Computed values

InB₃As₂Sb₂ (space group C2, No. 5) was studied in LDA, where its atomic volume equals 18.4 Å^3/atom.
GaAlAsBi (space group P3m1) was studied in r²SCAN, where its C44 equals 25.87 GPa, its Voigt-Reuss-Hill Poisson ratio ν_VRH equals 0.256, its polycrystalline longitudinal elastic wave velocity v_l equals 4.135 km s⁻¹, its aggregate shear-wave velocity V_S equals 2.366 km s⁻¹ and its Debye temperature from elastic wave velocities equals 260.6 K.
Within HSE06, Zn2Ge2P3Sb (space group C2) (-1.2% uniaxial strain along [010]) is found to have a calculated E_gap of 1.43 eV.
Mg₂AuGaS₄ (space group I4̄2m, No. 121) was studied in PBEsol, where its hole conductivity effective mass (directional harmonic mean) equals 1.993 m₀.
Within PET-MAD-S 1.6 (machine-learned potential), Sr2Se3S3 (space group P1) is found to have an atomic volume of 26.8 Å^3/atom.
Within PBEsol, TiRhCu₂ (space group I4/mmm, No. 139) is found to have a softest optical mode frequency at q = 0 (negative if unstable) of 164.0 1/cm, a ρ_ph(300 K) in the ab plane of 14.87 micro-ohm cm, a phonon-limited resistivity along the c axis at 300 K of 30.18 micro-ohm cm, an electron-phonon coupling constant λ of 0.289 and an electron mean free path (EMFP) at 300 K of 9.806 nm.
Within PBEsol, Cu₂TiP₂ (space group P3̄m1, No. 164) is found to have a B_0 of 146 GPa.
Within PET-OMat-S (machine-learned potential), MnFe₂ZnN (space group P4/mmm, No. 123) (-1% biaxial strain in the (110) plane) is found to have a strain energy of 1.311 meV/atom and a mean in-plane stress σ_∥ (positive = tensile) of -1.931 GPa.